First-principles data

[TM] MnS2 (R-3m, no. 166): magnetic moment per atom = 1.00 μ_B/atom
[GAM] LaMoN3 (P21/m), -2% biaxial strain in the (001) plane: E_strain = 8.008 meV/atom, avg. in-plane stress (+ = tension) = -3.400 GPa
[PET-MAD-S 1.6+D3(BJ) (machine-learned potential)] SSe5SnZr2 (Cm, no. 8), (001) in-plane biaxial strain of -0.8%: V/N = 25.0 Å³ per atom
[r2SCAN+SOC] BBaCaO6Ru (F-43m, no. 216) (remark: not the ground state): magnetic moment per atom = 0.30 μ_B/atom
[r²SCAN] Zn4Ag4Bi3Sb (I4mm) (remark: doubtful: it relaxed to a cell whose proportions differ from the given one's by over 8%): density of states within about 0.4 eV of the Fermi energy = 0.321 states/eV per atom
[PET-OMat-S (machine-learned potential)] Ge3Se5Sn3Te (P4mm, no. 99), (001) in-plane biaxial strain of -0.8%: E_strain = 1.387 meV/atom, avg. in-plane stress (+ = tension) = -1.067 GPa
[r²SCAN] Ga2Ir2MgNiZr3 (Amm2, no. 38): cell parameter a = 3.420 angstrom, b-axis length = 12.53 angstrom, cell parameter along the c axis = 7.192 angstrom, crystal density = 9.487 g/cc, average nearest-neighbor distance = 2.614 angstrom
[r2SCAN+rVV10] C10H4F2O2S (Pnma, no. 62), external pressure of 6 GPa: calculated direct gap Eg,dir = 3.419 eV